With vdW-DF2, we obtain for CoCrGe2 (space group No. 4) (-3% strain applied along the [001] axis) a DOS near EF (about ±0.2 eV) of 0.723 states/eV per atom, a spin polarization around the Fermi energy of -5.70 % and a highest spin moment of any atom of 1.002 μB.
Calculations on rocksalt ScS (space group No. 225) with WC yield a DOS near EF (about ±0.2 eV) of 0.540 states/eV per atom, an average Fermi velocity of 7.165 10⁵ m/s, a polarization-averaged intraband plasma energy of 6.517 eV and a direction-averaged resistivity scaling figure of merit (ρ0λ) of 8.776 10⁻¹⁶ Ω m².
Calculations on WMoN2 (space group P63/mmc) (+1.6% biaxial strain in the (0001) plane, other dimensions held) with rSCAN yield a DOS near EF (about ±0.2 eV) of 0.355 states/eV per atom.
Calculations on MnPTe3 (space group C2/m) (-1% biaxial strain in the (001) plane) with rev-vdW-DF2 yield a DOS near EF (about ±0.2 eV) of 0.453 states/eV per atom, a highest spin moment of any atom of 2.387 μB, a strain energy per atom of 1.310 meV atom⁻¹ and an average in-plane stress (tensile positive) of -0.751 GPa.
With DFT (r2SCAN), we obtain for Pt3Zn3Sb2 (space group No. 25) (P = 8 GPa) a DOS near EF (about ±0.2 eV) of 0.338 states/eV per atom.
Calculations on Ti3Nb2C2N3 (space group No. 44) (-1.5% isotropic strain within the (001) plane) with DFT (LDA) yield a DOS near EF (about ±0.2 eV) of 0.407 states/eV per atom.
Calculations on Au2InAs (space group Pmn21) (on the lattice of Pt2InAs) with DFT (PBE) yield a DOS near EF (about ±0.2 eV) of 0.299 states/eV per atom.
With DFT (r2SCAN), we obtain for AuCdSn2 (space group No. 164) (-3% isotropic strain within the (10-10) plane) a DOS near EF (about ±0.2 eV) of 0.328 states/eV per atom.
Calculations on CoNi2Fe2 (space group No. 139) with revPBE yield a DOS near EF (about ±0.2 eV) of 0.653 states/eV per atom, a spin polarization around the Fermi energy of -53.13 % and a highest spin moment of any atom of 2.856 μB.
With DFT (PBEsol), we obtain for HfB2 (space group No. 191) (at the lattice parameters of AlB2) a DOS near EF (about ±0.2 eV) of 0.084 states/eV per atom.
With DFT (PBEsol), we obtain for ordered In0.5Ga0.5Se (space group No. 123) a DOS near EF (about ±0.2 eV) of 0.395 states/eV per atom, an isotropic shear modulus μ (Hill approximation) of 20.50 GPa, an isotropic Young's modulus in the Voigt–Reuss–Hill (VRH) scheme of 55.34 GPa, a C11 of 81.99 GPa, a C12 of 44.28 GPa and a C13 of 50.68 GPa.
With DFT (r2SCAN), we obtain for Ba2ZrNbO6 (space group No. 123) a DOS near EF (about ±0.2 eV) of 0.225 states/eV per atom.
With PW91, we obtain for HfNbCN (space group No. 156) a DOS near EF (about ±0.2 eV) of 0.172 states/eV per atom and an average Fermi velocity of 4.663 10⁵ m/s.
With GFN1-xTB (tight binding), we obtain for Nb2Se3 (space group No. 11) (-1% isotropic strain within the (001) plane) a DOS near EF (about ±0.2 eV) of 0.907 states/eV per atom, a strain energy per atom of 0.576 meV atom⁻¹ and an average in-plane stress (tensile positive) of -0.869 GPa.
With DFT (PBEsol), we obtain for B2 NiAl (+0.8% isotropic strain within the (111) plane) a DOS near EF (about ±0.2 eV) of 0.415 states/eV per atom, an average Fermi velocity of 7.348 10⁵ m/s, a strain energy per atom of 1.698 meV atom⁻¹ and an average in-plane stress (tensile positive) of 2.990 GPa.
With DFT (PBE), we obtain for NiGe (space group Pm-3m) a DOS near EF (about ±0.2 eV) of 0.533 states/eV per atom and an average Fermi velocity of 6.291 10⁵ m/s.
Calculations on SnSi2CGe2 (space group I-4m2) (-1.6% biaxial strain in the (001) plane) with DFT (PBEsol) (remark: doubtful) yield a DOS near EF (about ±0.2 eV) of 0.310 states/eV per atom and a strain energy per atom of 2.762 meV atom⁻¹.
With DFT (PBE), we obtain for Hf2ZrMoN4 (space group No. 156) (P = 2.5 GPa) a DOS near EF (about ±0.2 eV) of 0.383 states/eV per atom.
With DFT (PBE), we obtain for B5N4P (space group No. 160) (-4.5% isotropic strain within the (0001) plane) a DOS near EF (about ±0.2 eV) of 0.098 states/eV per atom, a strain energy per atom of 43.31 meV atom⁻¹ and an average in-plane stress (tensile positive) of -24.12 GPa.
Calculations on ZnSbBiO (space group No. 129) (P = 3 GPa) with DFT (PBEsol) yield a DOS near EF (about ±0.2 eV) of 0.276 states/eV per atom.
Calculations on CsLaTi2Se6 (space group No. 187) with LAK yield a DOS near EF (about ±0.2 eV) of 0.287 states/eV per atom.
Calculations on ordered W0.5Mo0.5O2 (space group No. 119) (P = 5 GPa) with DFT (PBEsol) yield a DOS near EF (about ±0.2 eV) of 0.298 states/eV per atom.
With DFT (LDA), we obtain for V3Si (space group P63/mmc) a DOS near EF (about ±0.2 eV) of 1.536 states/eV per atom, a highest spin moment of any atom of 0.000 μB and a spin polarization around the Fermi energy of -4.01 %.
Calculations on Zr2FePt3 (space group No. 166) with DFT (PBE) yield a DOS near EF (about ±0.2 eV) of 0.940 states/eV per atom, a spin polarization around the Fermi energy of -36.70 % and a highest spin moment of any atom of 2.561 μB.